Simulation summary

ZnGa7Al4 (space group P-1) / r²SCAN / bulk modulus B0 69 GPa
Cm2Cu2I (space group P-6m2) / r²SCAN+rVV10 / total moment μ_tot 0.00 μB per formula unit
Ca2MgO3 (space group Immm) / r²SCAN / Bader partial charge averaged over Ca sites 1.51 e / Bader partial charge averaged over Mg sites 1.74 e / Bader partial charge averaged over O sites -1.59 e
tetragonal AuSn3 (space group No. 139) / r²SCAN / imaginary part of the interband dielectric function at 0.5 eV 50 / imaginary part of the interband dielectric function at 0.75 eV 40 / imaginary part of the interband dielectric function at 1 eV 52 / imaginary part of the interband dielectric function at 1.25 eV 58 / imaginary part of the interband dielectric function at 1.5 eV 48 / imaginary part of the interband dielectric function at 2 eV 28
CH7F5N6O2S (space group P-1) / r²SCAN+rVV10 shifted to the HSE06 gap / refractive index at 589 nm for light polarized at 33° to b 1.45 / refractive index (589 nm, 33° from c) 1.67 / refractive index (589 nm, 57° from c) 1.72
tetragonal SrNi2Ga2 (space group No. 139) / r²SCAN / imaginary part of the interband dielectric function at 3 eV 7.1 / imaginary part of the interband dielectric function at 5 eV 4.3
tetragonal ZrTi3Pd12 (space group No. 123) / r²SCAN / unscreened plasma energy of the conduction electrons 2.31 eV / lowest unscreened intraband plasma energy over electric-field directions 1.95 eV / lowest bulk plasmon energy 9.22 eV / solar absorptance of an opaque sample 39 % / T_vis of a 10 nm film 10 % / width of the hyperbolic frequency range 0.00 eV
rhombohedral Ag6CdF12 (space group No. 148) / r²SCAN / mean Ag Bader volume 16.8 Å³ / mean Cd Bader volume 14.1 Å³ / mean F Bader volume 13.9 Å³
C18H14BrN3O2S (space group P-1) / r²SCAN+rVV10 / hole effective mass along a direction 8° from [1−1−1] 2.6 m_e / mh at 7° to [100] 12 m_e / effective mass of holes at 24° to the ac-plane normal 38 m_e
rhombohedral BaMg2Zn4Al (space group No. 166) / r²SCAN / mean atomic volume 21.9 Å³ per atom
orthorhombic BaMgHF3 (space group No. 63) / r²SCAN / mean Ba Bader volume 23.6 Å³ / mean Mg Bader volume 4.9 Å³ / mean H Bader volume 12.4 Å³ / mean F Bader volume 14.6 Å³
trigonal MnSnWO6 (space group No. 163) / r²SCAN+U / number of electrons in occupied 3d states per Mn atom 5.1 / band center ε_3d − E_VBM of occupied Mn states -2.04 eV / number of electrons in occupied 5s states per Sn atom 0.6 / band center ε_5s − E_VBM of occupied Sn states -7.12 eV / number of electrons in occupied 5p states per Sn atom 0.8 / band center ε_5p − E_VBM of occupied Sn states -4.94 eV
orthorhombic MgNiMoO(PO4)2 (space group No. 62) / r²SCAN+U / electron effective mass m* 14.00 m_e
hexagonal In3PO4 (space group No. 173) / r²SCAN / ratio of bulk modulus to shear modulus 1.15 / compressional wave velocity 2.83 km/s / transverse acoustic velocity 1.80 km/s / average acoustic velocity 1.98 km/s / characteristic Debye temperature Θ 224 K / κ_min 0.52 W/mK
monoclinic BeAs2 (space group No. 15) / r²SCAN / modulus of rigidity (G) 58.6 GPa / Young's modulus (Y) 140 GPa / Poisson's coefficient ν 0.20 / crystal density 4.65 g/cm3 / inverse volume compressibility 76.7 GPa / elastic anisotropy (universal index) 0.26
tetragonal Ca2MnIr3Ge4 (space group No. 115), 193Ir Mössbauer effect / r²SCAN / average Mössbauer isomer shift (IS) referenced to iridium metal 0.57 mm/s
CsKMg2P2 (space group P4mm) / r²SCAN+rVV10 / mean atomic volume 26.9 Å³ per atom
rhombohedral Ti3Pd2Al2 (space group No. 166) / r²SCAN / optical reflectivity R at 450 nm 47 % / optical reflectivity R at 550 nm 52 % / optical reflectivity R at 633 nm 52 % / optical reflectivity R at 650 nm 52 %
tetragonal La2Pt4GaSb3 (space group No. 115) / r²SCAN / enthalpy of formation -1.03 eV per atom
tetragonal TlAlPo2 (space group No. 140) / r²SCAN+rVV10 shifted to the HSE06 gap / calculated energy difference ΔE (absorption onset minus band gap) 0.44 eV / direct optical absorption onset E_onset at 10 μm⁻¹ 1.85 eV / optical absorption coefficient for vertical transitions at a wavelength of 589 nm 21 per μm / theoretical maximum power conversion efficiency of a 0.5 μm thick solar cell from direct absorption 13.2 %
tetragonal BeIn2Po4 (space group No. 82) / r²SCAN+rVV10 / Be–Po nearest-neighbor distance 2.56 Å / In–Po nearest-neighbor distance 2.90 Å
monoclinic CsTi3F9 (space group No. 12) / HSE06 / calculated band gap in one spin channel 9.02 eV
monoclinic MnVS4 (space group No. 10) / r²SCAN+rVV10 (remark: metallic, and in good metals electrons carry most of the heat) / ratio of bulk modulus to shear modulus 1.65 / compressional wave velocity 4.61 km/s / transverse acoustic velocity 2.67 km/s / average acoustic velocity 2.96 km/s / characteristic Debye temperature Θ 337 K / κ_min 0.81 W/mK
monoclinic C3H5BrCuN3S (space group No. 14) / r²SCAN+rVV10 shifted to the HSE06 gap / RI (long-wavelength limit) 1.86 / ε∞ 3.46 / RI at 589 nm 1.92 / Δn (long-wavelength limit) 0.221 / birefringence at 589 nm 0.267 / Abbe number Vd 19
orthorhombic CsTb2Ag3Se5 (space group No. 63) / r²SCAN+rVV10 shifted to the HSE06 gap / RI (long-wavelength limit) 2.64 / ε∞ 6.95 / RI at 589 nm 2.95 / Δn (long-wavelength limit) 0.094 / birefringence at 589 nm 0.125 / direct optical absorption onset E_onset at 1 μm⁻¹ 2.29 eV
rhombohedral SrPd2Sn (space group No. 166) / r²SCAN / unscreened plasma energy of the conduction electrons 6.16 eV / lowest unscreened intraband plasma energy over electric-field directions 2.91 eV / lowest bulk plasmon energy 10.15 eV / plasmonic figure of merit −ε′/ε″ at 633 nm 0.62 / solar absorptance of an opaque sample 38 % / T_vis of a 10 nm film 54 %
orthorhombic Y3Ga8Al3 (space group No. 71) / r²SCAN / Y 4d partial density of states at the Fermi level per eV per Y atom 0.34 / Ga 4s partial density of states at the Fermi level per eV per Ga atom 0.065 / Ga 4p partial density of states at the Fermi level per eV per Ga atom 0.14 / Al 3p partial density of states at the Fermi level per eV per Al atom 0.13
monoclinic IrIn (space group No. 12) / r²SCAN / width of the hyperbolic frequency range 0.00 eV / avg. Im ε_inter for λ from 800 to 2500 nm 37
orthorhombic Ir2ZnSi (space group No. 63) / r²SCAN / mean Ir Bader volume 18.3 Å³ / mean Zn Bader volume 10.2 Å³ / mean Si Bader volume 7.9 Å³
Mg5Au4Zn (space group P4/mmm) / r²SCAN / ratio of absorption cross-section to particle volume for a small sphere suspended in water at wavelengths of 400 to 700 nm 6.6 μm²/μm³ / ratio of absorption cross-section to particle volume for a small sphere suspended in water at wavelengths of 700 to 1350 nm 1.7 μm²/μm³
orthorhombic ZrTi5Ru6 (space group No. 71) / r²SCAN / ratio of absorption cross-section to particle volume for a small sphere suspended in water at wavelengths of 400 to 700 nm 6.9 μm²/μm³ / ratio of absorption cross-section to particle volume for a small sphere suspended in water at wavelengths of 700 to 1350 nm 3.1 μm²/μm³
monoclinic Sr2CeZrO6 (space group No. 14) / r²SCAN + spin-orbit coupling / r2SCAN band gap with spin-orbit coupling 2.59 eV